Relaxed structures from a DFT study of Au on Si's site next to interstitial Mn in Si (Fd-3m)

They can include metastable forms and reference structures, such as a clean host or a free molecule. Learned potentials proposed many of the starting structures, and made any amorphous part.

A periodic cell (AuMnSi255, charge +1, net moment 3 μB), relaxed in HSE06:
257
Lattice="-10.8781 10.8781 10.8781 10.8781 -10.8781 10.8781 10.8781 10.8781 -10.8781" pbc="T T T"
Si 9.518 9.518 -9.516
Si 10.878 8.16 -8.156
Si 8.159 10.877 -8.156
Si 9.517 6.799 -6.798
Si 6.8 9.517 -6.798
Si 10.879 5.44 -5.44
Si 8.16 8.157 -5.438
Si 5.441 10.873 -5.437
Si 5.492 16.23 -5.351
Si 4.08 4.079 -4.081
Si 14.958 4.081 -4.079
Si 6.794 6.798 -4.085
Si 12.241 6.802 -4.081
Si 4.079 9.516 -4.079
Si 9.52 9.519 -4.079
Si 6.799 12.234 -4.078
Si 4.066 14.918 -4.04
Si 16.315 2.722 -2.719
Si 8.149 5.434 -2.729
Si 13.599 5.447 -2.72
Si 5.438 8.156 -2.72
Si 10.886 8.161 -2.72
Si 2.72 10.874 -2.718
Si 8.16 10.876 -2.719
Si 5.445 13.575 -2.696
Si 2.723 16.316 -2.706
Si 4.08 1.362 -1.357
Si 1.359 4.085 -1.355
Si 6.794 4.079 -1.36
Si 12.247 4.064 -1.376
Si 4.077 6.799 -1.361
Si 9.503 6.808 -1.376
Si 6.796 9.52 -1.362
Si 1.361 14.958 -1.354
Si 4.075 12.226 -1.348
Si 10.79 5.351 -0.053
Si -0.002 0.002 0.005
Si 16.311 0 0.006
Si 2.716 2.721 0.001
Si 8.135 2.696 -0.006
Si 13.595 2.712 -0.001
Si 5.434 5.438 -0.002
Si 13.548 8.11 0
Si 2.717 8.158 -0.001
Si 8.151 8.157 -0.001
Si 5.438 10.873 0.006
Si 2.72 13.597 0.005
Si 0.017 16.335 0.004
Si 14.97 4.071 1.347
Si 12.14 6.702 1.289
Si 9.51 9.531 1.347
Si 4.08 -1.359 1.364
Si 9.518 -1.362 1.36
Si 6.786 1.348 1.364
Si 1.359 1.361 1.362
Si 12.239 1.352 1.357
Si 17.679 1.357 1.359
Si 9.479 4.04 1.372
Si -1.36 4.081 1.359
Si 4.076 4.079 1.36
Si 1.358 6.8 1.36
Si 6.79 6.8 1.357
Si 4.074 9.519 1.359
Si 1.357 12.238 1.361
Si 6.796 12.24 1.359
Si -1.334 14.984 1.36
Si 4.079 14.957 1.362
Si 1.37 17.687 1.365
Si 5.44 -2.72 2.722
Si 16.318 -2.722 2.72
Si 2.718 0.001 2.722
Si 8.157 -0.004 2.719
Si 13.603 -0.005 2.714
Si -0.001 2.721 2.721
Si 5.434 2.718 2.719
Si 10.876 2.706 2.716
Si 16.318 2.712 2.722
Si -2.719 5.447 2.718
Si 2.716 5.44 2.718
Si 8.144 5.437 2.716
Si 13.592 5.396 2.725
Si -0.001 8.163 2.716
Si 5.434 8.164 2.714
Si 10.834 8.154 2.725
Mn 13.595 8.156 2.722
Si 2.717 10.88 2.72
Si 8.151 10.879 2.722
Si -0.001 13.599 2.72
Si 5.438 13.599 2.722
Si -2.719 16.316 2.72
Si 2.72 16.318 2.722
Si 4.079 -4.078 4.081
Si 9.517 -4.08 4.08
Si 1.36 -1.36 4.081
Si 6.799 -1.361 4.082
Si 12.248 -1.365 4.069
Si -1.354 1.355 4.08
Si 4.078 1.36 4.082
Si 9.519 1.354 4.078
Si 14.96 1.352 4.078
Si -4.063 4.064 4.07
Si 1.359 4.079 4.08
Si 6.792 4.08 4.078
Si 12.222 4.063 4.094
Si -1.358 6.802 4.076
Si 4.074 6.809 4.069
Si 9.502 6.784 4.094
Si 1.358 9.518 4.079
Si 6.79 9.521 4.078
Si -1.367 12.233 4.073
Si 4.077 12.239 4.08
Si 1.359 14.957 4.08
Si 15.028 6.702 4.176
Si 12.14 9.589 4.177
Si 5.438 -5.433 5.443
Si 10.879 -5.438 5.438
Si 2.723 -2.716 5.44
Si 8.159 -2.719 5.44
Si 13.599 -2.722 5.439
Si 0.006 0 5.443
Si 5.442 0.004 5.438
Si 10.896 -0.003 5.421
Si -2.71 2.711 5.444
Si 2.719 2.721 5.44
Si 8.161 2.722 5.429
Si 13.601 2.706 5.441
Si 0 5.44 5.438
Si 10.871 5.432 5.446
Si 5.435 5.457 5.421
Si -2.719 8.161 5.431
Si 2.716 8.16 5.439
Si 8.144 8.163 5.441
Si -5.434 10.883 5.44
Si -0.004 10.878 5.433
Si 5.434 10.88 5.441
Si -2.721 13.597 5.433
Si 2.718 13.6 5.44
Si 13.592 8.154 5.483
Si 10.79 10.932 5.527
Si 9.518 -6.794 6.799
Si 6.794 -4.073 6.806
Si 12.237 -4.08 6.8
Si 4.082 -1.357 6.799
Si 9.545 -1.36 6.772
Si 1.366 1.355 6.806
Si 6.806 1.368 6.788
Si 12.239 1.354 6.798
Si -1.355 4.079 6.799
Si 4.079 4.106 6.773
Si 9.513 4.074 6.804
Si -4.063 6.808 6.814
Si 1.359 6.799 6.8
Si 6.792 6.8 6.798
Si 12.222 6.784 6.815
Si -6.786 9.531 6.807
Si -1.36 9.519 6.797
Si 4.076 9.518 6.799
Si 9.479 9.506 6.838
Si -4.075 12.242 6.801
Si 1.359 12.233 6.793
Si 6.794 12.239 6.8
Si -1.36 14.957 6.794
Si 8.203 0.01 8.114
Si 5.449 2.764 8.115
Si -0.005 13.589 8.149
Si 10.873 -8.149 8.167
Si 8.157 -5.433 8.16
Si 13.596 -5.44 8.157
Si 5.447 -2.697 8.168
Si 10.877 -2.719 8.158
Si 2.741 0.008 8.168
Si 0.006 2.719 8.16
Si 10.888 2.722 8.156
Si -2.71 5.434 8.167
Si 2.719 5.438 8.158
Si 8.161 5.449 8.156
Si -5.438 8.157 8.166
Si -0.001 8.157 8.157
Si 5.434 8.16 8.16
Si 10.876 8.163 8.172
Si -8.161 10.879 8.166
Si -2.72 10.876 8.157
Si 2.716 10.877 8.158
Si 8.135 10.885 8.182
Si -5.442 13.597 8.157
Si 9.517 -9.518 9.523
Si 6.803 -6.801 9.514
Si 4.088 -4.072 9.527
Si 9.512 -4.073 9.523
Si 1.367 -1.35 9.527
Si 12.235 -1.361 9.518
Si 6.848 -1.322 9.469
Si -1.362 1.364 9.514
Si 4.117 1.409 9.469
Si 9.529 1.368 9.511
Si -4.079 4.079 9.523
Si 1.366 4.073 9.523
Si 6.806 4.09 9.511
Si -6.797 6.8 9.527
Si -1.354 6.798 9.523
Si 4.078 6.797 9.518
Si 9.519 6.8 9.525
Si -9.517 9.521 9.526
Si -4.077 9.52 9.521
Si 1.359 9.517 9.517
Si 6.786 9.514 9.531
Si -1.361 12.234 9.518
Si 4.08 12.235 9.516
Si 5.553 0.114 10.764
Si 8.158 -8.156 10.881
Si 5.444 -5.439 10.873
Si 10.874 -5.433 10.879
Si 8.149 -2.698 10.87
Si -0.001 0.005 10.873
Si 10.879 0.004 10.875
Si -2.718 2.719 10.881
Si 2.741 2.71 10.87
Si 8.203 2.764 10.868
Si -5.437 5.438 10.883
Si 0.006 5.435 10.879
Si 5.442 5.44 10.875
Si -8.154 8.164 10.883
Si -2.719 8.156 10.879
Si 2.718 8.156 10.877
Si 8.157 8.16 10.883
Si -5.445 10.873 10.879
Si -0.002 10.873 10.876
Au 4.203 -1.236 12.114
Si 6.79 -4.072 12.229
Si 9.518 -1.357 12.235
Si 1.367 1.351 12.229
Si 6.848 1.41 12.2
Si -1.359 4.079 12.237
Si 4.082 4.08 12.235
Si -4.078 6.799 12.24
Si 1.36 6.797 12.238
Si 6.799 6.797 12.239
Si 4.08 9.514 12.237
Si 5.44 -2.768 13.646
Si 2.67 0 13.647
Si 8.149 0.008 13.576
Si 0.008 2.72 13.596
Si 5.447 2.71 13.576
Si -2.718 5.438 13.599
Si 2.723 5.439 13.594
Si 0 8.156 13.597
Si -1.375 1.376 14.948
Si 6.79 -1.35 14.95
Si 4.088 1.351 14.95
Si -4.084 4.085 14.958
Si 1.363 4.082 14.954
Si 6.794 4.073 14.951
Si 4.079 6.797 14.957
Si -2.729 2.729 16.322
Si 2.721 2.72 16.309
Si 5.438 5.435 16.311
Si 1.369 1.376 17.692

A periodic cell (AuMnSi255, net moment 4 μB), relaxed in HSE06:
257
Lattice="-10.8781 10.8781 10.8781 10.8781 -10.8781 10.8781 10.8781 10.8781 -10.8781" pbc="T T T"
Si 10.853 8.163 -8.142
Si 9.507 6.793 -6.786
Si 14.954 6.8 -6.793
Si 6.785 9.517 -6.787
Si 12.235 9.516 -6.799
Si 9.518 12.235 -6.806
Si 5.433 5.432 -5.434
Si 10.88 5.44 -5.434
Si 8.15 8.158 -5.431
Si 5.43 10.877 -5.431
Si 9.523 4.082 -4.076
Si 14.957 4.08 -4.076
Si 6.794 6.795 -4.076
Si 12.239 6.801 -4.076
Si 4.075 9.515 -4.075
Si 9.518 9.518 -4.08
Si 6.8 12.236 -4.081
Si 4.079 14.958 -4.077
Si 5.465 2.73 -2.728
Si 10.883 2.722 -2.718
Si 16.318 2.721 -2.719
Si 13.599 5.441 -2.717
Si 8.171 5.45 -2.718
Si 5.437 8.155 -2.717
Si 10.882 8.164 -2.718
Si 2.717 10.875 -2.719
Si 8.158 10.877 -2.719
Si 5.437 13.595 -2.722
Si 9.527 1.362 -1.356
Si 14.959 1.363 -1.358
Si 6.811 4.094 -1.366
Si 12.24 4.083 -1.356
Si 4.075 6.793 -1.364
Si 9.526 6.807 -1.358
Si 1.36 9.514 -1.362
Si 6.799 9.515 -1.36
Si 4.075 12.236 -1.365
Si 9.518 12.235 -1.359
Si 1.357 14.958 -1.358
Si 6.798 14.95 -1.362
Si 4.073 17.657 -1.354
Si 10.887 0.004 0.001
Si 16.317 0 0
Si 2.726 2.678 -0.04
Si 8.175 2.737 -0.007
Si 13.6 2.725 0.004
Si 19.042 2.711 -0.009
Si 5.438 5.436 -0.004
Si 10.885 5.448 0.004
Si 2.72 8.153 -0.003
Si 8.161 8.158 0.003
Si 0.004 10.877 -0.006
Si 5.429 10.875 -0.01
Si 2.718 13.596 -0.004
Si 8.156 13.595 -0.001
Si 5.534 0.086 0.073
Si 2.602 18.954 0.084
Si 1.349 1.348 1.335
Si 4.071 4.062 1.335
Si 6.782 12.235 1.344
Si 4.073 -1.365 1.381
Si 9.533 -1.357 1.363
Si 14.958 -1.358 1.361
Si 20.364 -1.359 1.377
Si 6.88 1.408 1.441
Si 12.243 1.364 1.364
Si 17.677 1.36 1.357
Si 9.528 4.09 1.366
Si 14.957 4.087 1.367
Si 1.361 6.789 1.351
Si 6.797 6.797 1.358
Si 12.239 6.808 1.369
Si -1.352 9.516 1.351
Si 4.078 9.514 1.357
Si 9.518 9.518 1.365
Si 1.361 12.235 1.357
Si 4.076 14.952 1.358
Si 1.305 17.591 1.446
Si 10.884 -2.719 2.721
Si 16.312 -2.721 2.725
Si 2.705 0.012 2.716
Si 13.599 0.001 2.722
Si 19.016 -0.003 2.735
Si 0.002 2.714 2.708
Si 5.43 2.735 2.73
Si 10.885 2.725 2.725
Si 16.316 2.717 2.715
Si 2.722 5.428 2.708
Si 8.161 5.446 2.722
Si 13.6 5.451 2.73
Si 0.007 8.155 2.71
Si 5.439 8.157 2.719
Si 10.886 8.17 2.734
Si -2.706 10.877 2.707
Si 2.721 10.876 2.717
Si 8.133 10.879 2.697
Si 0.002 13.593 2.719
Si 5.436 13.596 2.716
Si 8.197 -0.01 2.756
Si 2.726 16.278 2.759
Si 9.478 12.241 4.045
Si 9.517 -4.073 4.079
Si 14.955 -4.082 4.081
Si 6.798 -1.357 4.087
Si 12.242 -1.36 4.083
Si 4.079 1.358 4.08
Si 9.541 1.366 4.102
Si 14.958 1.362 4.082
Si 1.361 4.073 4.07
Si 6.802 4.088 4.085
Si 12.239 4.089 4.086
Si 17.68 4.074 4.07
Si -1.35 6.793 4.069
Si 4.078 6.792 4.071
Si 9.519 6.808 4.084
Si 1.362 9.514 4.075
Si 6.798 9.516 4.079
Si -1.355 12.235 4.076
Si 4.078 12.235 4.079
Si 1.356 14.933 4.104
Si 6.789 14.96 4.077
Si 5.436 -5.436 5.441
Si 2.718 -2.716 5.442
Si 8.156 -2.719 5.442
Si 13.597 -2.724 5.442
Si -0.003 0.001 5.437
Si 5.438 0.003 5.442
Si -2.718 2.716 5.436
Si 2.718 2.719 5.437
Si 8.161 2.723 5.443
Si 13.596 2.722 5.44
Si 0.006 5.434 5.434
Si 5.438 5.443 5.442
Si 16.308 5.429 5.423
Si 10.881 5.452 5.445
Si -2.703 8.165 5.421
Si 2.722 8.155 5.434
Si 8.164 8.167 5.448
Si -5.412 10.886 5.426
Si 0.005 10.877 5.436
Si 5.44 10.877 5.438
Si 10.835 10.917 5.409
Si -2.707 13.605 5.432
Si 8.148 13.604 5.433
Si 10.89 -0.003 5.452
Si 2.723 13.584 5.452
Si 9.479 -6.766 6.795
Si 6.782 -4.064 6.802
Si 12.234 -4.085 6.798
Si 4.075 -1.354 6.801
Si 9.519 -1.361 6.802
Si 1.364 1.353 6.797
Si 6.8 1.361 6.801
Si 12.242 1.362 6.806
Si -1.337 4.057 6.793
Si 4.08 4.077 6.797
Si 9.518 4.087 6.801
Si -3.999 6.719 6.751
Si 1.365 6.795 6.794
Si 6.799 6.802 6.799
Si 12.228 6.825 6.81
Si -6.73 9.549 6.803
Si -1.351 9.515 6.797
Si 4.081 9.516 6.796
Si 9.529 9.53 6.802
Si -4.065 12.25 6.786
Si 1.361 12.231 6.806
Si 6.798 12.239 6.798
Si 13.583 5.444 8.147
Si -5.346 8.088 8.072
Si -2.707 10.892 8.145
Si 8.133 -5.417 8.158
Si 13.596 -5.448 8.154
Si 5.429 -2.709 8.162
Si 10.877 -2.725 8.159
Si 2.717 -0.001 8.162
Si 8.158 0 8.16
Si 0.011 2.707 8.161
Si 5.43 2.712 8.16
Si 10.876 2.722 8.158
Si -2.682 5.403 8.168
Si 2.721 5.437 8.158
Si 8.138 5.424 8.162
Si 10.851 8.146 8.188
Si 0.009 8.158 8.155
Si 5.439 8.159 8.159
Si 2.724 10.878 8.159
Si 8.158 10.879 8.158
Si 6.798 -6.799 9.52
Si 12.232 -6.822 9.494
Si 4.078 -4.077 9.523
Si 9.518 -4.085 9.518
Si 1.36 -1.358 9.523
Si 6.799 -1.36 9.521
Si 4.075 1.355 9.522
Si 9.518 1.36 9.519
Si 1.364 4.076 9.518
Si 6.786 4.068 9.519
Si -1.345 6.796 9.515
Si 4.08 6.798 9.517
Si 9.488 6.784 9.517
Mn -6.803 9.509 9.529
Si -4.035 9.516 9.521
Si 1.364 9.523 9.514
Si 6.797 9.52 9.517
Si 12.187 9.49 9.55
Si -6.73 12.231 9.492
Si 10.886 -5.454 10.867
Si 5.439 -5.439 10.88
Si 2.72 -2.717 10.883
Si 8.161 -2.722 10.878
Si -0.001 0 10.883
Si 5.437 -0.003 10.882
Si 2.718 2.717 10.882
Si 8.15 2.712 10.878
Si -5.431 5.437 10.885
Si 0.006 5.438 10.878
Si 5.434 5.434 10.879
Si 10.853 5.423 10.873
Si -2.701 8.148 10.889
Si 2.723 8.168 10.869
Si 8.145 8.154 10.883
Si 10.849 10.849 10.893
Si 9.519 -6.804 12.229
Si 6.797 -4.078 12.24
Si 4.076 -1.356 12.244
Si 1.356 1.361 12.243
Si 6.794 1.357 12.241
Si -1.361 4.08 12.232
Si 4.077 4.078 12.24
Si 9.507 4.067 12.243
Si -4.072 6.796 12.241
Si 1.363 6.815 12.221
Si 6.789 6.796 12.24
Si 8.161 -5.442 13.591
Si 5.438 -2.716 13.601
Si 2.718 0.004 13.606
Si -0.008 2.725 13.594
Si 5.433 2.714 13.604
Si -2.717 5.436 13.601
Si 8.152 5.438 13.599
Si 2.717 5.463 13.573
Si -5.431 8.152 13.6
Si 6.812 -1.354 14.941
Si 1.356 4.118 14.919
Si 4.071 -4.054 14.974
Si 1.354 -1.335 14.98
Si 4.067 1.369 14.971
Si 6.795 4.078 14.958
Si 2.681 2.759 16.277
Si -0.008 5.442 16.312
Si 2.726 -2.678 16.357
Si 1.275 1.453 17.582
Si 4.066 4.065 17.668
Au 2.578 0.084 18.951
Si -0.043 2.748 18.997
Si -1.349 1.357 20.385

A periodic cell (AuMnSi255, charge -1, net moment 5 μB), relaxed in HSE06:
257
Lattice="-10.8781 10.8781 10.8781 10.8781 -10.8781 10.8781 10.8781 10.8781 -10.8781" pbc="T T T"
Si 10.855 8.163 -8.145
Si 9.507 6.794 -6.788
Si 14.954 6.8 -6.794
Si 6.787 9.518 -6.789
Si 12.236 9.517 -6.8
Si 5.427 5.427 -5.428
Si 10.874 5.435 -5.433
Si 8.149 8.157 -5.432
Si 13.594 8.16 -5.438
Si 10.876 10.877 -5.441
Si 8.162 13.592 -5.442
Si 9.511 4.077 -4.077
Si 14.957 4.078 -4.077
Si 6.793 6.793 -4.077
Si 12.236 6.798 -4.078
Si 4.075 9.514 -4.077
Si 9.517 9.517 -4.08
Si 6.798 12.236 -4.08
Si 4.08 14.959 -4.08
Si 5.446 2.727 -2.691
Si 10.875 2.72 -2.719
Si 13.597 5.439 -2.719
Si 8.171 5.454 -2.715
Si 5.436 8.154 -2.717
Si 10.884 8.166 -2.718
Si 2.719 10.875 -2.72
Si 8.158 10.877 -2.719
Si 5.436 13.596 -2.723
Si 4.081 1.389 -1.357
Si 9.516 1.36 -1.358
Si 6.809 4.099 -1.368
Si 12.236 4.079 -1.359
Si 4.076 6.792 -1.362
Si 9.527 6.81 -1.36
Si 1.362 9.514 -1.363
Si 6.797 9.516 -1.361
Si 4.074 12.237 -1.364
Si 9.518 12.235 -1.359
Si 1.358 14.959 -1.358
Si 6.797 14.953 -1.362
Si 4.074 17.665 -1.364
Si 10.879 0.003 -0.002
Si 2.748 2.727 0.008
Si 8.172 2.742 -0.004
Si 13.598 2.713 -0.008
Si 0.01 5.427 -0.011
Si 5.441 5.441 0.003
Si 10.884 5.448 0.001
Si 16.319 5.435 -0.003
Si 2.721 8.154 -0.002
Si 8.162 8.161 0.002
Si 5.428 10.876 -0.01
Si 2.716 13.596 -0.002
Si 8.155 13.597 -0.001
Si -0.008 21.727 0.007
Si 5.508 0.122 0.07
Si 2.596 18.967 0.069
Si 1.357 1.361 1.335
Si 14.957 4.069 1.349
Si -1.351 9.518 1.349
Si 6.782 12.235 1.344
Si 4.074 -1.355 1.372
Si 9.522 -1.358 1.359
Si 14.959 -1.359 1.359
Si 20.376 -1.352 1.371
Si 6.877 1.407 1.439
Si 12.239 1.361 1.36
Si 17.681 1.357 1.355
Si 4.071 4.099 1.371
Si 9.528 4.09 1.365
Si 1.361 6.793 1.355
Si 6.798 6.802 1.36
Si 12.239 6.804 1.365
Si 4.077 9.516 1.359
Si 9.519 9.519 1.364
Si 1.358 12.236 1.36
Si 4.076 14.953 1.359
Si 1.312 17.598 1.438
Si 10.878 -2.719 2.717
Si 16.313 -2.722 2.724
Si 2.705 0.013 2.715
Si 13.598 -0.001 2.719
Si 19.021 -0.005 2.733
Si 0.005 2.714 2.71
Si 5.434 2.742 2.734
Si 10.883 2.723 2.723
Si 16.318 2.712 2.71
Si 8.162 5.447 2.723
Si 13.602 5.425 2.704
Si 2.723 5.454 2.733
Si 0.006 8.157 2.711
Si 5.441 8.161 2.724
Si 10.888 8.169 2.731
Si 2.719 10.877 2.719
Si 8.135 10.882 2.697
Si -0.004 13.592 2.723
Si 5.437 13.596 2.717
Si 8.195 -0.006 2.757
Si 2.724 16.28 2.756
Si 9.486 12.235 4.048
Si 9.517 -4.075 4.079
Si 6.797 -1.358 4.084
Si 12.24 -1.361 4.08
Si -1.359 1.357 4.073
Si 4.08 1.36 4.078
Si 9.541 1.364 4.103
Si 14.957 1.36 4.079
Si 1.361 4.077 4.073
Si 6.803 4.09 4.09
Si 12.239 4.085 4.081
Si 17.681 4.069 4.069
Si -1.35 6.794 4.069
Si 4.078 6.81 4.089
Si 9.521 6.807 4.083
Si 14.948 6.787 4.059
Si 1.358 9.517 4.079
Si 6.802 9.519 4.081
Si -1.367 12.235 4.081
Si 4.079 12.235 4.08
Si 1.355 14.934 4.102
Si 6.794 14.958 4.079
Si 5.437 -5.437 5.44
Si 8.155 -2.719 5.44
Si 13.595 -2.725 5.44
Si 5.436 0.003 5.441
Si 16.309 -0.002 5.445
Si 2.719 2.72 5.437
Si 8.162 2.723 5.445
Si 13.597 2.721 5.438
Si 0.005 5.435 5.436
Si 5.439 5.448 5.446
Si 10.883 5.449 5.445
Si 16.312 5.425 5.417
Si -2.707 8.163 5.417
Si 2.72 8.166 5.445
Si 8.169 8.169 5.45
Si -5.432 10.849 5.432
Si -0.003 10.878 5.438
Si 5.443 10.879 5.44
Si -2.73 13.592 5.445
Si 10.891 -0.002 5.452
Si 2.721 13.584 5.452
Si 9.486 -6.768 6.802
Si 6.782 -4.064 6.802
Si 12.236 -4.086 6.798
Si 4.074 -1.356 6.8
Si 9.518 -1.361 6.801
Si 1.365 1.353 6.797
Si 6.798 1.361 6.801
Si 12.244 1.362 6.805
Si -1.338 4.056 6.795
Si 4.079 4.079 6.798
Si 9.519 4.085 6.801
Si -4.002 6.72 6.752
Si 1.36 6.798 6.798
Si 6.803 6.804 6.801
Si 12.235 6.823 6.797
Si -1.362 9.517 6.798
Si 4.082 9.521 6.801
Si 9.54 9.529 6.8
Si -4.105 12.239 6.797
Si 1.357 12.231 6.805
Si 6.805 12.238 6.798
Si -5.371 8.089 8.037
Si 13.583 5.444 8.145
Si -2.726 10.891 8.145
Si 8.136 -5.417 8.155
Si 13.596 -5.45 8.158
Si 5.428 -2.71 8.161
Si 10.878 -2.725 8.157
Si 2.719 0 8.161
Si 8.158 -0.001 8.16
Si 0.012 2.706 8.161
Si 5.43 2.713 8.16
Si 10.876 2.721 8.159
Si -2.684 5.402 8.164
Si 2.72 5.439 8.159
Si 8.142 5.425 8.163
Si 0.001 8.16 8.156
Si 5.442 8.16 8.161
Si 10.87 8.151 8.188
Si 2.721 10.878 8.159
Si 8.168 10.879 8.158
Si 5.443 13.597 8.157
Si 6.802 -6.801 9.518
Si 12.238 -6.822 9.508
Si 4.078 -4.079 9.521
Si 9.519 -4.084 9.518
Si 1.362 -1.357 9.522
Si 6.797 -1.359 9.521
Si 4.075 1.357 9.522
Si 9.517 1.36 9.519
Si 1.361 4.078 9.519
Si 6.787 4.069 9.518
Si -1.356 6.8 9.516
Si 4.081 6.799 9.518
Si 9.497 6.787 9.51
Mn -6.797 9.516 9.521
Si -4.068 9.523 9.514
Si 1.36 9.523 9.514
Si 6.804 9.52 9.516
Si 12.208 9.516 9.52
Si 4.082 12.235 9.515
Si 8.17 -8.169 10.867
Si 2.721 -2.718 10.882
Si 8.162 -2.722 10.875
Si 0 0.001 10.883
Si 5.436 -0.002 10.882
Si 10.884 -0.002 10.87
Si 2.717 2.718 10.883
Si 8.148 2.712 10.88
Si -5.439 5.441 10.879
Si 0 5.442 10.877
Si 5.435 5.435 10.881
Si 10.855 5.425 10.874
Si -2.722 8.157 10.88
Si 2.721 8.168 10.868
Si 8.155 8.155 10.881
Si 5.442 10.876 10.876
Si 9.521 -6.803 12.23
Si 6.798 -4.08 12.235
Si 4.076 -1.358 12.244
Si 1.358 1.36 12.245
Si 6.793 1.357 12.243
Si -1.361 4.08 12.234
Si 4.078 4.078 12.242
Si 9.507 4.069 12.243
Si -4.079 6.797 12.239
Si 1.362 6.814 12.222
Si 6.795 6.798 12.238
Si 8.161 -5.443 13.59
Si 5.441 -2.723 13.595
Si 2.718 0.001 13.608
Si 8.171 -0.005 13.582
Si -0.006 2.725 13.597
Si 5.427 2.709 13.61
Si -2.719 5.438 13.599
Si 8.15 5.435 13.602
Si 2.715 5.461 13.575
Si -5.439 8.157 13.596
Si 6.809 -1.352 14.937
Si 1.362 4.11 14.926
Si 1.36 -1.349 14.98
Si 4.068 1.358 14.98
Si 6.79 4.075 14.961
Si 4.078 6.794 14.959
Si 2.747 -2.727 16.31
Si -0.027 0.04 16.291
Si -2.721 2.725 16.312
Si 2.679 2.746 16.291
Si -0.006 5.44 16.312
Si 4.08 -1.362 17.647
Si 1.287 1.432 17.604
Si 4.068 4.056 17.678
Au 2.628 0.092 18.945
Si -0.027 2.745 18.997
Si -1.338 1.358 20.386
